Relaxed structures from a DFT study of these cases:
- an O vacancy with added 2 H near the interface of amorphous HfO2 on monolayer WS2
- an O vacancy near the interface of amorphous HfO2 on monolayer WS2

They can include metastable forms and reference structures, such as a clean host or a free molecule. Learned potentials proposed many of the starting structures, and made any amorphous part.

A periodic cell (H10Hf46O95S32W16), relaxed in HSE06+D3(BJ):
199
Lattice="12.6808 0 0 0 10.9819 0 0 0 19.6542" pbc="T T T"
S 1.372 1.428 1.521
S 4.532 1.434 1.514
S 7.701 1.428 1.506
S 10.894 1.433 1.536
S 2.95 4.171 1.543
S 6.116 4.172 1.516
S 9.307 4.158 1.517
S 12.477 4.162 1.518
S 1.379 6.914 1.508
S 4.522 6.934 1.544
S 7.697 6.917 1.502
S 10.887 6.904 1.49
S 2.967 9.675 1.503
S 6.117 9.674 1.53
S 9.3 9.684 1.515
S 12.486 9.68 1.49
W 9.289 6.003 3.043
W 1.383 8.75 3.045
W 10.901 8.743 3.028
W 2.955 0.514 3.069
W 6.117 0.521 3.068
W 9.287 0.521 3.061
W 12.479 0.505 3.074
W 1.371 3.25 3.085
W 4.543 3.255 3.073
W 7.707 3.26 3.055
W 10.889 3.265 3.079
W 2.953 6.006 3.082
W 6.122 6.006 3.067
W 12.474 6.001 3.055
W 7.704 8.745 3.053
W 4.535 8.761 3.077
S 1.38 1.41 4.633
S 4.529 1.424 4.628
S 7.7 1.436 4.614
S 10.868 1.421 4.619
S 2.965 4.173 4.636
S 6.13 4.176 4.615
S 9.288 4.184 4.611
S 12.471 4.187 4.625
S 1.37 6.929 4.615
S 4.543 6.926 4.626
S 7.713 6.921 4.604
S 10.871 6.918 4.577
S 9.308 9.639 4.565
S 12.48 9.638 4.587
S 2.947 9.673 4.623
S 6.132 9.667 4.625
H 3.002 0.481 6.324
H 8.998 10.126 6.686
H 11.287 7.437 6.88
H 9.017 3.43 7.157
O 11.836 10.664 7.27
H 2.39 2.243 7.37
O 12.05 2.565 7.406
O 12.117 7.521 7.358
O 9.098 10.795 7.368
H 6.241 5.462 7.458
Hf 10.675 1.211 7.552
O 6.665 6.321 7.59
O 1.528 4.741 7.658
O 3.558 6.636 7.677
O 5.245 3.896 7.817
O 8.95 2.832 7.915
O 4.26 9.771 7.894
O 1.845 9.735 8
Hf 3.018 0.512 8.206
O 5.073 1.122 8.277
Hf 3.535 4.763 8.317
O 10.971 5.011 8.377
Hf 12.595 9.296 8.409
Hf 0.93 2.934 8.523
O 7.488 9.012 8.518
Hf 0.042 5.866 8.591
Hf 6.511 2.608 8.686
Hf 3.194 8.234 8.695
Hf 5.906 10.253 8.883
O 1.228 7.521 9.114
O 1.106 1.094 9.227
O 7.434 0.714 9.259
Hf 7.146 7.084 9.29
O 10.424 0.729 9.448
O 10.639 8.837 9.415
Hf 9.051 10.066 9.416
O 9.041 6.417 9.463
O 2.892 3.206 9.598
O 7.438 4.354 9.577
Hf 9.562 4.397 9.635
O 5.241 8.069 9.636
O 0.513 4.305 9.957
O 3.667 5.523 10.208
O 3.131 0.063 10.315
O 0.373 9.723 10.366
O 12.138 6.558 10.483
O 5.899 2.544 10.557
O 11.085 3.196 10.613
O 3.003 8.243 10.818
O 5.766 10.572 10.822
O 8.399 8.541 10.871
Hf 10.158 7.348 10.957
O 8.528 2.652 11.058
O 6.462 6.205 11.101
Hf 1.187 0.492 11.169
Hf 0.817 7.965 11.209
Hf 10.287 1.562 11.345
Hf 4.582 6.947 11.342
O 8.84 10.93 11.322
O 10.202 5.34 11.405
Hf 7.076 1.076 11.453
Hf 2.925 3.974 11.499
Hf 6.817 4.157 11.584
Hf 12.138 4.696 11.71
Hf 4.006 10.162 11.878
O 1.483 5.381 12.015
O 1.776 2.276 12.098
O 11.582 8.267 12.148
O 12.03 0.76 12.2
O 4.862 4.264 12.319
O 5.208 8.578 12.512
O 2.025 10.216 12.502
Hf 8.229 9.296 12.787
O 9.238 7.395 13.014
O 4.501 0.607 13.079
O 6.825 2.432 13.067
O 8.157 4.676 13.071
O 1.46 7.859 13.062
O 3.732 6.543 13.196
O 7.111 10.879 13.2
O 9.788 1.692 13.319
O 12.275 3.558 13.394
O 9.922 9.828 13.545
O 2.774 3.993 13.706
O 12.14 6.127 13.653
Hf 1.772 6.058 14.019
Hf 11.167 0.357 14.146
Hf 11.018 7.944 14.077
Hf 1.305 2.575 14.156
O 6 5.962 14.234
Hf 8.514 3.013 14.308
Hf 8.034 6.285 14.43
Hf 5.015 7.757 14.365
O 7.168 8.316 14.425
Hf 1.578 9.431 14.407
Hf 5.868 0.885 14.465
Hf 4.623 4.471 14.485
O 12.226 9.579 14.556
O 1.684 0.522 14.688
O 3.531 9.082 14.862
O 4.775 2.501 15.166
Hf 11.542 4.774 15.202
O 9.979 6.178 15.16
O 0.918 4.545 15.333
O 12.426 1.75 15.365
O 1.328 7.518 15.401
O 10.165 3.269 15.478
O 7.797 4.53 15.541
O 3.399 5.793 15.516
O 7.503 1.786 15.557
O 5.684 10.283 15.678
O 10.179 0.529 15.825
O 9.937 8.699 15.9
O 2.245 2.577 16.121
O 5.216 7.798 16.395
O 11.968 6.513 16.459
O 7.829 6.937 16.51
O 5.271 4.505 16.625
Hf 7.043 8.897 16.62
Hf 1.267 0.708 16.734
O 1.626 9.655 16.664
Hf 3.866 9.49 16.874
Hf 11.209 2.074 17.054
Hf 4.215 2.441 17.123
Hf 10.161 7.11 17.14
O 11.816 4.062 17.176
O 8.062 10.514 17.176
O 3.321 0.52 17.32
Hf 1.21 3.968 17.306
Hf 0.812 7.706 17.275
O 12.055 0.119 17.433
Hf 7.187 5.066 17.359
Hf 10.247 10.177 17.37
Hf 7.731 1.549 17.525
Hf 3.781 5.966 17.48
O 3.037 7.894 17.828
O 5.786 1.558 17.937
O 1.615 5.9 17.878
O 0.538 2.2 18.025
O 11.603 8.448 17.956
O 3.229 3.976 18.068
O 9.727 1.262 18.204
O 7.809 3.428 18.161
O 5.619 9.46 18.163
O 9.151 5.655 18.253
O 8.966 8.516 18.287
O 5.649 6.061 18.546
H 5.795 10.339 18.52
H 9.521 4.877 18.675
H 5.802 6.804 19.134
H 8.862 8.381 19.229
